Calculated properties

OsAs4 (space group C2/m); r2SCAN meta-GGA; total magnetic moment per atom 0.0 Bohr magnetons per atom
AsSe2 (space group C2); r2SCAN meta-GGA; total magnetic moment per atom 0.0 Bohr magnetons per atom